Calculations on La2ThScNi4 (Pmm2) with DFT (r2SCAN) yield a bulk modulus of 61 GPa.
With DFT (r2SCAN), we obtain for AlNiPt2 (P4/mmm) a volume of 13.5 Å³ per atom.